hydroxyl-covered monoclinic HfO$_2$(-111) with OH densities of 2.3 nm⁻² (terminal) and 2.3 nm⁻² (bridging), surface Hf atom (bonded to 6 O, and to N of the adsorbate; 1.8 Å below the adsorbate-free surface's top heavy atom; one of 2 alike) beside the adsorbed product of the step O-H* + HfCp(NMe2)3 → O-Hf(C5H5)(NMe2)2* + HNMe2, at a coverage of 0.76/nm² / r2SCAN ΔSCF on r2SCAN+rVV10 geometries (remark: its lab check passed, but had no case like this; its calibration, in a metal, may not carry over; the product may have lower forms; less sure for a transition metal in a compound) / Hf 4f7/2 BE (vs. E$_{vac}$ of the adsorbate-free surface, one-point calibration to experiment) 21.33 eV
amorphous SiO$_2$ with a surface OH density of 4.1 nm⁻², Hf atom (in C12H14Hf; bonded to 10 C, and to 2 O of the surface) of the adsorbed product of the step O-H* + O-Hf(MeCp)2(OMe)* → (O)2Hf(MeCp)2* + MeOH (earlier: Hf(MeCp)2Me(OMe) binds at O-H and loses Me as CH4), at a coverage of 0.69/nm² / HSE06 ΔSCF on r2SCAN+rVV10 geometries (remark: its lab check passed, but had no case like this; one small patch, and a learned potential made the glass; the surface is metastable, as it has a lower form; its calibration, in a metal, may not carry over; the product may have lower forms; less sure for a transition metal in a compound) / Hf 4f7/2 BE (vs. E$_{vac}$ of the adsorbate-free surface, one-point calibration to experiment) 21.87 eV